Al3Ga2InP6 [Cm] by PBE (remark: doubtful: it includes the strain energy of another functional's geometry) => E_f -0.48 eV/atom
MgCd2Zn2Te5 [R3m] by optB88-vdW (remark: doubtful: it includes the strain energy of another functional's geometry) => E_f -0.52 eV/atom
Al2SrSi2 [P-3m1] by PBE => E_f -0.30 eV/atom
Ga2TeSe [P3m1], P3m1 order with 33% unlike pairs by PET-OMat-S (machine-learned potential) (remark: doubtful: it includes the strain energy of another functional's geometry) => E_f -0.44 eV/atom
ScGaO3 [R-3] by PBEsol => E_f -2.74 eV/atom
SnGeS3Se [P3m1] by PBE+D3(BJ) => E_f -0.37 eV/atom
Ba2TiSiO6 [Fm-3m] by r2SCAN => E_f -3.12 eV/atom
TiSnPb2S6 [Amm2] by PET-OMat-S (machine-learned potential) => E_f -0.59 eV/atom